Compound & Symmetry & Case & Theory & Mean electron mass [m_e] \\
\hline
CdIn3AsSe4 & P3m1, no. 156 & - & HSE06 with spin-orbit coupling where it matters, over all directions & 0.10 \\
SnP2O7 & P21/c & - & r²SCAN & 0.72 \\
Mg2Hf2(CN2)3N2 & R-3m & - & r2SCAN, without spin-orbit coupling, over all directions & 0.95 \\
Ba2PbTiO6 & P4mm, no. 99 & - & r2SCAN, without spin-orbit coupling, over all directions & 0.45 \\
Sn4Ge4SeS7 & P21, no. 4 & - & r2SCAN, over all directions & 0.28 \\
PbLa10S16 & P-4, no. 81 & carriers: electrons & HSE06 with spin-orbit coupling where it matters, over all directions & 0.85 \\
Ge2SeS & P21/m, no. 11 & carriers: electrons & HSE06 with spin-orbit coupling where it matters, over all directions & 0.37 \\
LuZn2AuTe4 & R3m, no. 160 & carriers: electrons & HSE06 with spin-orbit coupling where it matters, over all directions & 0.54 \\
GaAl2Si2As3 & R3m, no. 160 & - & HSE06 with spin-orbit coupling where it matters, over all directions & 0.36 \\
ScSbSe2S & I4/m, no. 87 & carriers: electrons & HSE06 with spin-orbit coupling where it matters, over all directions & 0.70 \\
HfZrSe2S4 & Pm, no. 6 & carriers: electrons & HSE06 with spin-orbit coupling where it matters, over all directions & 0.68 \\
AlGeSi2Te & R-3m, no. 166 & - & HSE06 with spin-orbit coupling where it matters, over all directions & 0.46 \\
Li2GeSiO2N2 & Pmn21, no. 31 & - & r²SCAN & 0.44 \\
HgGa2Si6Se2 & R-3m & - & HSE06 with spin-orbit coupling where it matters, over all directions & 0.43 \\
half-Heusler ZrNiGe & F-43m & - & HSE06 with spin-orbit coupling where it matters, over all directions & 0.50 \\
CuSiPS & R3m, no. 160 & - & HSE06 with spin-orbit coupling where it matters, over all directions & 0.34 \\
Be2SnP2Se & I-4m2, no. 119 & - & HSE06 with spin-orbit coupling where it matters, over all directions & 0.42 \\
Se2S & P2/c, no. 13 & - & r2SCAN, without spin-orbit coupling, over all directions & 0.52 \\
NiO2 & Pnma, no. 62 & - & r2SCAN+U+rVV10, without spin-orbit coupling, over all directions & 1.02 \\
MgNiO3 & R-3, no. 148 & - & r2SCAN+U+rVV10, without spin-orbit coupling, over all directions & 5.77 \\
orthorhombic BiSbSe3 & Pnma, no. 62 & - & r2SCAN+rVV10, without spin-orbit coupling, over all directions & 0.43 \\
fluorite-type PbF2 & - & - & HSE06 with spin-orbit coupling where it matters & 0.80 \\
Cd5Te4S & R3m, no. 160 & carriers: both & HSE06 with spin-orbit coupling where it matters, over all directions & 0.14 \\
PbLa4SnS8 & I-4 & carriers: electrons & HSE06 with spin-orbit coupling where it matters & 0.56 \\
Lu4C3 & I-43d & carriers: electrons & HSE06 with spin-orbit coupling where it matters, over all directions & 0.30 \\